Computed values

Task: estimate the r²SCAN-D4//ωB97X-D3(BJ) result for the gas-phase ion-pair formation e⁻ + SiCpF2 → SiF2⁻ + Cp⁺ + e⁻ (remark: not checked against measurements).
Answer: 0 K thermochemical threshold energy 8.90 eV

Task: estimate the ωB97M-V//ωB97X-D3(BJ) result for the gas-phase ion-pair formation e⁻ + AlH(OtBu) → Al(OtBu)⁺ + H⁻ + e⁻ (remark: not checked against measurements).
Answer: 0 K thermochemical threshold energy 9.12 eV

Task: estimate the PBE0-D3(BJ)//ωB97X-D3(BJ) result for the gas-phase ion-pair formation e⁻ + nOctSH → CH3CH2CH2CH2CH2CH2CH2CHSH⁺ + H⁻ + e⁻ (parent molecule: 1-octanethiol) (remark: not checked against measurements).
Answer: 0 K thermochemical threshold energy 9.88 eV

Q: What does B2GP-PLYP-D3(BJ)//ωB97X-D3(BJ) give for the gas-phase ion-pair formation e⁻ + AsCl2(NHMe) → AsCl(NHMe)⁺ + Cl⁻ + e⁻ (remark: not checked against measurements)?
A: The 0 K thermochemical threshold energy is 6.77 eV.

Q: What does ωB97M-V//ωB97X-D3(BJ) give for the gas-phase ion-pair formation e⁻ + MoMeF5 → MoMeF4⁺ + F⁻ + e⁻ (remark: not checked against measurements; a ground state's spin is unsure)?
A: The 0 K thermochemical threshold energy is 9.17 eV.

Task: estimate the PBE0-D3(BJ)//ωB97X-D3(BJ) result for the gas-phase dissociative ionization e⁻ + InMeF2 → InMeF + F⁺ + 2 e⁻ (remark: not checked against measurements).
Answer: 0 K thermochemical threshold energy 22.04 eV

Q: What does ωB97M-V//ωB97X-D3(BJ) give for Cl⁻ production by DEA to gas-phase SF$_{2}$Cl with SF$_{2}$ as the neutral fragment (remark: not checked against measurements)?
A: The 0 K thermochemical threshold energy is -2.52 eV.

Task: estimate the B2GP-PLYP-D3(BJ)//ωB97X-D3(BJ) result for the gas-phase dissociative ionization e⁻ + SeHPh → SePh + H⁺ + 2 e⁻ (remark: not checked against measurements).
Answer: 0 K thermochemical threshold energy 16.58 eV

Q: What does r²SCAN-D4//ωB97X-D3(BJ) give for the gas-phase ion-pair formation e⁻ + InH(NEt2) → InH⁻ + NEt2⁺ (rearranged) + e⁻ (remark: not checked against measurements)?
A: The 0 K thermochemical threshold energy is 5.89 eV.

Task: estimate the r²SCAN-D4//ωB97X-D3(BJ) result for the gas-phase dissociative electron attachment e⁻ + SO(OH)2 → SO(OH) + OH⁻ (parent molecule: sulfurous acid) (remark: not checked against measurements).
Answer: 0 K thermochemical threshold energy 1.38 eV

Task: estimate the B2GP-PLYP-D3(BJ)//ωB97X-D3(BJ) result for the gas-phase dissociative electron attachment e⁻ + c-C5HF7 → C5F7⁻ (SMILES FC1=[C]C(F)(F)C(F)(F)C1(F)F) + H (parent molecule: 1,3,3,4,4,5,5-heptafluorocyclopentene) (remark: not checked against measurements).
Answer: 0 K thermochemical threshold energy 1.61 eV

Task: estimate the ωB97M-V//ωB97X-D3(BJ) result for the gas-phase dissociative electron attachment e⁻ + AlEt2Cl → AlEt2 + Cl⁻ (remark: not checked against measurements).
Answer: 0 K thermochemical threshold energy 1.78 eV

Q: What does ωB97M-V//ωB97X-D3(BJ) give for the gas-phase dissociative electron attachment e⁻ + IrCp(CO)(PF3) → IrCp(CO)⁻ + PF3 (remark: not checked against measurements)?
A: The 0 K thermochemical threshold energy is 1.38 eV.

Task: estimate the B2GP-PLYP-D3(BJ)//ωB97X-D3(BJ) result for the gas-phase ion-pair formation e⁻ + ScH2(NH2) → ScH2⁺ + NH2⁻ + e⁻ (remark: not checked against measurements; a ground state's spin is unsure).
Answer: 0 K thermochemical threshold energy 10.51 eV

Q: What does B2GP-PLYP-D3(BJ)//ωB97X-D3(BJ) give for the gas-phase ion-pair formation e⁻ + ScH(OMe)2 → Sc(OMe)2⁺ + H⁻ + e⁻ (remark: not checked against measurements)?
A: The 0 K thermochemical threshold energy is 8.19 eV.

Task: estimate the PBE0-D3(BJ)//ωB97X-D3(BJ) result for the gas-phase ion-pair formation e⁻ + MoOCl(NEt2) → MoO(NEt2)⁺ (rearranged) + Cl⁻ + e⁻ (remark: not checked against measurements; a ground state's spin is unsure).
Answer: 0 K thermochemical threshold energy 7.60 eV

Q: What does PBE0-D3(BJ)//ωB97X-D3(BJ) give for the Si(OSiH$_{3}$) + Cl⁺ + 2e⁻ channel in the electron ionization of gas-phase SiCl(OSiH$_{3}$) (remark: not checked against measurements)?
A: The 0 K thermochemical threshold energy is 17.58 eV.

Q: What does ωB97M-V//ωB97X-D3(BJ) give for electron-attachment-induced CO loss from gas-phase Rh(CO)$_{2}$ giving Rh(CO)⁻ (remark: not checked against measurements; unsure, as CCSD(T) disagrees)?
A: The 0 K thermochemical threshold energy is 0.38 eV.

Q: What does B2GP-PLYP-D3(BJ)//ωB97X-D3(BJ) give for the gas-phase ion-pair formation e⁻ + tfac → CH3C(O)CHCO⁺ + CF3⁻ + e⁻ (parent molecule: the neutral radical of the trifluoroacetylacetonato ligand) (remark: not checked against measurements)?
A: The 0 K thermochemical threshold energy is 8.87 eV.

Task: estimate the B2GP-PLYP-D3(BJ)//ωB97X-D3(BJ) result for the gas-phase dissociative electron attachment e⁻ + RuEt → Ru⁻ + C2H5 (remark: not checked against measurements; a species has a lower, rearranged form; an atom's spin-orbit lowering may be too small).
Answer: 0 K thermochemical threshold energy 1.23 eV

Q: What does CCSD(T)//ωB97X-D3(BJ) give for the gas-phase ion-pair formation e⁻ + ZnPh → Zn⁺ + Ph⁻ + e⁻ (remark: not checked against measurements)?
A: The 0 K thermochemical threshold energy is 9.46 eV.

Task: estimate the r²SCAN-D4//ωB97X-D3(BJ) result for the gas-phase dissociative ionization e⁻ + SiH3SiH → SiH⁺ + SiH3 + 2 e⁻ (remark: not checked against measurements).
Answer: 0 K thermochemical threshold energy 10.68 eV

Q: What does ωB97M-V//ωB97X-D3(BJ) give for dissociative electron attachment to gas-phase IrF$_{5}$ yielding IrF$_{4}$⁻ + F (remark: not checked against measurements)?
A: The 0 K thermochemical threshold energy is -2.44 eV.

Task: estimate the CCSD(T)//ωB97X-D3(BJ) result for the dipolar dissociation (DD) channel e⁻ + ReO$_{2}$Cl → O⁻ + [ReOCl]⁺ + e⁻ (gas phase) (remark: not checked against measurements; some of this molecule's thresholds have a large triples correction).
Answer: 0 K thermochemical threshold energy 14.41 eV

Task: estimate the B2GP-PLYP-D3(BJ)//ωB97X-D3(BJ) result for the gas-phase dissociative electron attachment e⁻ + InFI → InI + F⁻ (remark: not checked against measurements).
Answer: 0 K thermochemical threshold energy -0.58 eV

Q: What does r²SCAN-D4//ωB97X-D3(BJ) give for the gas-phase dissociative ionization e⁻ + WCp(CO)2(NO) → WCp(CO)2⁺ + NO + 2 e⁻ (remark: not checked against measurements; a ground state's spin is unsure)?
A: The 0 K thermochemical threshold energy is 11.47 eV.

Task: estimate the ωB97M-V//ωB97X-D3(BJ) result for dissociative electron attachment to gas-phase Mo(C₂H₄)(CO)₃ producing Mo(CO)₃⁻ and C₂H₄ (remark: not checked against measurements).
Answer: 0 K thermochemical threshold energy 0.17 eV

Task: estimate the ωB97M-V//ωB97X-D3(BJ) result for the dipolar dissociation (DD) channel e⁻ + GeBr$_{3}$ → Br⁻ + [GeBr$_{2}$]⁺ + e⁻ (gas phase) (remark: not checked against measurements).
Answer: 0 K thermochemical threshold energy 7.78 eV

Task: estimate the B2GP-PLYP-D3(BJ)//ωB97X-D3(BJ) result for the NbH + O⁺ + 2e⁻ channel in the electron ionization of gas-phase Nb(O)H (remark: not checked against measurements).
Answer: 0 K thermochemical threshold energy 21.45 eV

Task: estimate the PBE0-D3(BJ)//ωB97X-D3(BJ) result for the gas-phase dissociative electron attachment e⁻ + LaEtCl2 → LaEtCl + Cl⁻ (remark: not checked against measurements).
Answer: 0 K thermochemical threshold energy 1.80 eV

Q: What does CCSD(T)//ωB97X-D3(BJ) give for the gas-phase ion-pair formation e⁻ + Sn(NEtMe) → Sn⁻ + NEtMe⁺ (rearranged) + e⁻ (remark: not checked against measurements)?
A: The 0 K thermochemical threshold energy is 6.54 eV.

Q: What does CCSD(T)//ωB97X-D3(BJ) give for the formation of the Ru(OH)⁺/OH⁻ ion pair in electron collisions with free Ru(OH)$_{2}$ molecules (remark: not checked against measurements)?
A: The 0 K thermochemical threshold energy is 9.96 eV.